{"compound": "MnCo3Ge2", "space_group": "Pmma", "method": "DFT (r2SCAN)", "average volume per atom [Å³/atom]": 12.0}
{"compound": "La4OsSi5O18", "space_group": "P1", "system": "no spin", "method": "DFT (r2SCAN)", "average volume per atom [Å³/atom]": 14.8}
{"compound": "Cr3NiP4", "space_group": "Pm", "method": "DFT (r2SCAN)", "average volume per atom [Å³/atom]": 12.7}
{"compound": "YAg8Ga7Te8S8", "space_group": "P1", "method": "HSEsol", "average volume per atom [Å³/atom]": 25.5}